PBEsol+DMFT predicts that a lithium dopant on a chromium site in cubic Laves phase TaCr2 (25% Li) has a largest lasting moment of a d shell in the paramagnet of 0.181 μB and a largest instantaneous moment of a d shell of 1.972 μB.
PBEsol+DMFT predicts that RuIr4Co3 [P4/mmm] has a largest lasting moment of a d shell in the paramagnet of 0.593 μB, a largest instantaneous moment of a d shell of 1.611 μB and a mass enhancement of the quasiparticles of 1.613.
PBEsol+DMFT gives a nickel dopant on a gold site in MnAuZn6 [P4/mmm] (1 in 4) a largest lasting moment of a d shell in the paramagnet of 2.844 μB and a largest instantaneous moment of a d shell of 3.084 μB.
PBEsol+DMFT predicts that the Co3PdNi(010) surface [Cmcm] (11.2 Å film) has a largest lasting moment of a d shell in the paramagnet of 1.186 μB, a largest instantaneous moment of a d shell of 1.735 μB and a mass enhancement of the quasiparticles of 2.583.
PBEsol+DMFT gives Ti4TaV3N4 [I4mm] a largest lasting moment of a d shell in the paramagnet of 0.228 μB, a largest instantaneous moment of a d shell of 1.882 μB and a mass enhancement of the quasiparticles of 1.251.
PBEsol+DMFT predicts that CoPt3Ni3 [Cm] has a largest lasting moment of a d shell in the paramagnet of 1.480 μB, a largest instantaneous moment of a d shell of 1.892 μB and a mass enhancement of the quasiparticles of 2.665.
PBEsol+DMFT gives a neutral chlorine-on-copper antisite defect in bandylite (H4CuBO4Cl) (44-atom cell) a largest lasting moment of a d shell in the paramagnet of 0.904 μB and a largest instantaneous moment of a d shell of 0.956 μB.
PBEsol+DMFT gives the MnN(110) surface [I4/m] (15.8 Å film) a largest lasting moment of a d shell in the paramagnet of 0.997 μB, a largest instantaneous moment of a d shell of 2.243 μB and a mass enhancement of the quasiparticles of 1.788.
PBEsol+DMFT predicts that Sr2TiMnSe6 [P-3m1] has a largest lasting moment of a d shell in the paramagnet of 2.956 μB and a largest instantaneous moment of a d shell of 3.226 μB.
PBEsol+DMFT gives the MgCoAs(010) surface [Pnma] (5.9 Å film) a largest lasting moment of a d shell in the paramagnet of 0.407 μB, a largest instantaneous moment of a d shell of 1.408 μB and a mass enhancement of the quasiparticles of 1.572.
PBEsol+DMFT gives BaMnS2O8 [P321] a largest lasting moment of a d shell in the paramagnet of 4.861 μB and a largest instantaneous moment of a d shell of 4.875 μB.
PBEsol+DMFT gives the TaMnPt2(100) surface [I4/mmm] (7.7 Å film) a largest lasting moment of a d shell in the paramagnet of 4.006 μB and a largest instantaneous moment of a d shell of 4.081 μB.
PBEsol+DMFT predicts that Fe3Co3NiPt [C2/m] has a largest lasting moment of a d shell in the paramagnet of 2.118 μB and a largest instantaneous moment of a d shell of 2.537 μB.
PBEsol+DMFT predicts that Y2MnPt3Ga4 [P-4m2] has a largest lasting moment of a d shell in the paramagnet of 3.120 μB and a largest instantaneous moment of a d shell of 3.361 μB.
PBEsol+DMFT gives Rb2CdNiF6 [Fm-3m] (remark: not the ground state) a largest lasting moment of a d shell in the paramagnet of 1.930 μB and a largest instantaneous moment of a d shell of 1.947 μB.
PBEsol+DMFT gives Mn3Fe2Co [Cmm2] a largest lasting moment of a d shell in the paramagnet of 1.691 μB and a largest instantaneous moment of a d shell of 2.547 μB.